C10H12MnN2O6 (C2/c) by r²SCAN+rVV10 -> formation energy per atom -0.57 eV atom⁻¹
IrSe2 (Pnma) by r2SCAN -> formation energy per atom -0.38 eV atom⁻¹